CuK2F4 in C2/m by DFT (PBE) => mean bond length between the Cu site and its 2 nearest neighbours 1.883 angstrom